Computed values

PBEsol ΔSCF on r2SCAN+rVV10 geometries run on fluorinated monoclinic HfO2(-111) with a surface F density of 18.3 × 10¹⁴ cm⁻², surface Hf atom (bonded to 4 F and 4 O; 2.2 Å below the adsorbate-free surface's top heavy atom) beside intact adsorbed NH3, 0.76 nm⁻² coverage (remark: its lab check passed, but had no case like this; the surface is metastable, as it has a lower form; a bond of the surface opens; less sure for a transition metal in a compound) finished: EB(Hf 4f7/2) − EB(substrate Hf 4f7/2) = 1.02 eV